Computed values

Q: What does r²SCAN+rVV10 give for trisilylamine adsorbed on α-cristobalite SiO2(101) with 4.9 single silanols per nm² (coverage 0.61 per nm², intact)?
A: The Bader charge on the adsorbate (net, positive for electron loss) is 0.03 e and the adsorbate-induced shift of the vacuum level is 0.00 eV.

Task: estimate the r²SCAN+rVV10 result for PH3(ads) on bare β-phase Si3N4(0001) (non-dissociative adsorption, θ = 0.67 nm⁻²) (remark: the surface is metastable, as it has a lower form; at best metastable, as a reacted form is lower in r2SCAN+rVV10).
Answer: Bader charge on the adsorbate (net, positive for electron loss) 0.07 e and adsorbate-induced shift of the vacuum level -0.68 eV

Task: estimate the r²SCAN+rVV10 result for HfF4 on O-terminated TiN(111), with a full O layer occupying the next N layer's sites (non-dissociative adsorption, θ = 1.08 nm⁻²) (remark: partly dissociated, with a bond stretched by over 18%; an idealized termination; at best metastable, as a reacted form is lower in r2SCAN+rVV10; a bond of the surface opens).
Answer: Bader charge on the adsorbate (net, positive for electron loss) -0.01 e and change in surface work function due to the adsorbate 0.07 eV

Q: What does r²SCAN+rVV10 give for HfCl4 adsorbed on the clean α-Al2O3(0001) surface (non-dissociative adsorption, θ = 0.73 nm⁻²) (remark: at best metastable, as a reacted form is lower in r2SCAN+rVV10)?
A: The Bader charge on the adsorbate (net, positive for electron loss) is -0.34 e and the adsorbate-induced shift of the vacuum level is 0.53 eV.

Q: What does r²SCAN+rVV10 give for TiCl4* on rutile GeO2(110) fluorinated with 5.6 on-top and 5.6 bridging F per nm² (non-dissociative adsorption, θ = 0.93 nm⁻²)?
A: The Bader charge on the adsorbate (net, positive for electron loss) is 0.04 e and the adsorbate-induced shift of the vacuum level is 0.08 eV.

Task: estimate the r²SCAN+rVV10 result for acetylacetone (enol) adsorbed on AlN(0001), with NH2 on three in four of the top Al atoms and NH3 on the rest (non-dissociative adsorption, θ = 1.00 nm⁻²) (remark: the slab has an unscreened polarization field).
Answer: Bader charge on the adsorbate (net, positive for electron loss) -0.02 e and adsorbate-induced shift of the vacuum level -0.18 eV

Q: What does rev-vdW-DF2 give for cyclo[C(CH2CH3)CH2CH2CH2CH2] adsorbed on Si-terminated NiSi2(111)?
A: The Bader charge on the adsorbate (net) is -0.58 e, the adsorbate-induced work function change, one adsorbate per 1.15 nm² is -0.40 eV and the highest-frequency harmonic mode of the adsorbate is 3010 1/cm.

Q: What does rev-vdW-DF2 give for the CHC(CF3)O adsorbate on Ru(0001)?
A: The Bader charge on the adsorbate (net) is -0.90 e, the adsorbate-induced work function change, one adsorbate per 1.02 nm² is 0.33 eV and the highest-frequency harmonic mode of the adsorbate is 2742 1/cm.

Q: What does rev-vdW-DF2 give for cyclo[CH(SiH2)CHCHCHCH]/NbSi2(10-12) adsorption system (Si-terminated surface)?
A: The Bader charge on the adsorbate (net) is -1.55 e, the adsorbate-induced work function change, one adsorbate per 1.53 nm² is -0.48 eV and the highest-frequency harmonic mode of the adsorbate is 3119 1/cm.

Q: What does r²SCAN+rVV10 give for HF adsorbed on bare Cu(111) (coverage 1.14 per nm², intact)?
A: The Bader charge on the adsorbate (net, positive for electron loss) is -0.05 e and the change in surface work function due to the adsorbate is 0.15 eV.

Task: estimate the r²SCAN+rVV10 result for adsorbed SiH4 on the distorted bare c-TaN(100) surface (non-dissociative adsorption, θ = 0.65 nm⁻²) (remark: distant slab atoms move, so it may depend on the cell's size; the thin slab distorts; the surface is metastable, as it has a lower form; at best metastable, as a reacted form is lower in r2SCAN+rVV10).
Answer: Bader charge on the adsorbate (net, positive for electron loss) 0.15 e and change in surface work function due to the adsorbate 0.05 eV

Task: estimate the r²SCAN+rVV10 result for Cl2 on hydroxylated bixbyite Y2O3(111) with 3.1 bridging OH per nm² (non-dissociative adsorption, θ = 0.52 nm⁻²) (remark: partly dissociated, with a bond stretched by over 18%).
Answer: Bader charge on the adsorbate (net, positive for electron loss) -0.54 e and adsorbate-induced shift of the vacuum level 0.83 eV

Q: What does rev-vdW-DF2 give for MoBr adsorbed on Si-terminated tetragonal MoSi2(112) precovered with 7.3 Si per nm² (1.24 nm² cell) (remark: the search may have missed a lower arrangement of the layer)?
A: The Bader charge on the adsorbate (net) is -0.14 e, the ΔΦ (after minus before adsorption) is 0.27 eV and the highest-frequency harmonic mode of the adsorbate is 269 1/cm.

Task: estimate the rev-vdW-DF2 result for C* on Ir(111) with 3.9 pre-adsorbed CO* per nm² (slab cell with a surface area of 1.03 nm²).
Answer: Bader charge on the adsorbate (net) -0.47 e, ΔΦ (after minus before adsorption) 0.03 eV and highest-frequency harmonic mode of the adsorbate 587 1/cm

Task: estimate the rev-vdW-DF2 result for adsorbed CHOH on Si/Ti-terminated Ti5Si3(0001) (remark: the program warned about an electronic state).
Answer: Bader charge on the adsorbate (net) -1.03 e, adsorbate-induced work function change, one adsorbate per 1.44 nm² -0.11 eV and highest-frequency harmonic mode of the adsorbate 3574 1/cm

Q: What does rev-vdW-DF2 give for cyclo[CCCCHCHCH] adsorbed on Si/Ti-terminated C54-TiSi2(131) (axes a < b < c)?
A: The Bader charge on the adsorbate (net) is -1.98 e, the adsorbate-induced work function change, one adsorbate per 1.11 nm² is -0.13 eV and the highest-frequency harmonic mode of the adsorbate is 3077 1/cm.

Q: What does rev-vdW-DF2 give for CHCHCHC(C)C adsorbed on Ni/Si-terminated NiSi(111)?
A: The Bader charge on the adsorbate (net) is -3.65 e, the adsorbate-induced work function change, one adsorbate per 1.16 nm² is -0.35 eV and the highest-frequency harmonic mode of the adsorbate is 3022 1/cm.

Q: What does r²SCAN+rVV10 give for MgCp2 adsorbed on Si(110), with one H on each top Si atom (non-dissociative adsorption, θ = 0.80 nm⁻²)?
A: The Bader charge on the adsorbate (net, positive for electron loss) is 0.02 e and the adsorbate-induced shift of the vacuum level is -0.16 eV.

Q: What does rev-vdW-DF2 give for CNH2 adspecies on the Si-terminated (011) surface of PtSi (cell axes b < a < c) (remark: the surface itself rearranges)?
A: The Bader charge on the adsorbate (net) is -1.00 e, the adsorbate-induced work function change, one adsorbate per 1.58 nm² is -0.56 eV and the highest-frequency harmonic mode of the adsorbate is 3495 1/cm.

Task: estimate the rev-vdW-DF2 result for cyclo[C(CH2)CCHCHCH]* on Pt(111).
Answer: Bader charge on the adsorbate (net) -0.03 e, adsorbate-induced work function change, one adsorbate per 1.29 nm² -0.97 eV and highest-frequency harmonic mode of the adsorbate 3095 1/cm

Q: What does rev-vdW-DF2 give for Cp adsorbed on Si-terminated CoSi2(111) precovered with 16.1 Si per nm² (slab cell with a surface area of 1.12 nm²)?
A: The Bader charge on the adsorbate (net) is -1.55 e, the ΔΦ (after minus before adsorption) is -0.75 eV and the highest-frequency harmonic mode of the adsorbate is 3107 1/cm.

Q: What does r²SCAN+rVV10 give for B2H6/InP(110), clean surface (non-dissociative adsorption, θ = 0.68 nm⁻²)?
A: The Bader charge on the adsorbate (net, positive for electron loss) is -0.02 e and the adsorbate-induced shift of the vacuum level is -0.17 eV.

Q: What does rev-vdW-DF2 give for the SiHBr adsorbate on Mo(110) (remark: some starts fell apart, so it may be short-lived)?
A: The Bader charge on the adsorbate (net) is -0.49 e, the adsorbate-induced work function change, one adsorbate per 1.12 nm² is 0.20 eV and the highest-frequency harmonic mode of the adsorbate is 1522 1/cm.

Task: estimate the r²SCAN+rVV10 result for adsorbed TiCl4 on a fluorinated monoclinic HfO2 (-111) surface carrying 18.3 F atoms per nm² (non-dissociative adsorption, θ = 0.76 nm⁻²) (remark: partly dissociated, with a bond stretched by over 18%; the surface is metastable, as it has a lower form; a bond of the surface opens).
Answer: Bader charge on the adsorbate (net, positive for electron loss) 0.13 e and adsorbate-induced shift of the vacuum level 0.24 eV